Q: What does SevenNet-l3i5 (machine-learned potential) give for Ge$_4$STe$_3$ (space group Pm) (remark: without LO-TO splitting)?
A: The highest-frequency Γ mode without LO–TO splitting is 204 cm-1.